Within DFT (r2SCAN), an O atom (bonded to 1 In and 2 Ga; 3.56 Å from the defect) at an O vacancy holding one H (charge +1; as H on metal; the missing O was bonded to 1 In, 1 Ga and 1 Zn; nearest metals Zn at 2.0 Å, Ga at 2.0 Å, In at 2.9 Å, Ga at 3.1 Å and Ga at 3.2 Å) in amorphous multicomponent oxide with In, Ga and Zn cations in a mole ratio of 1:2:1 (remark: such values missed their lab check; a learned potential made the glass) is found to have a ¹⁷O quadrupole coupling constant (C_Q) of 4.77 MHz and an EFG asymmetry parameter η of 0.08.

Within HSE06 on r2SCAN geometries, an O atom (bonded to 1 In and 2 Ga; 3.16 Å from the defect) at interstitial H (charge +1; as a hydroxyl; nearest metals Ga at 2.4 Å, In at 2.6 Å, In at 2.7 Å, In at 2.9 Å and Ga at 3.1 Å) in In-Ga-O in the amorphous phase (In:Ga at. ratio 1:2) (remark: such values missed their lab check; a learned potential made the glass) is found to have a ¹⁷O quadrupole coupling constant (C_Q) of 3.66 MHz.